First-principles data

Formula; Case; Functional; Remark; Result
TaCl adsorbed on Al-terminated Al3Ta(110) precovered with 2.9 I per nm²; 1.4 nm² cell; rev-vdW-DF2; an adsorbed state may be short-lived; "shortest bond from adsorbate Ta to surface Ta 2.66 angstrom; nearest surface Al distance from adsorbate Ta 2.71 angstrom; r(Ta–Cl) within the adsorbate 2.37 angstrom"
TaCl5 adsorbed on bare Ta(110); coverage 0.81 per nm², intact; rev-vdW-DF2; at best metastable, as a reacted form is lower in r2SCAN+rVV10; shortest adsorbate Ta–surface Ta bond length 2.70 angstrom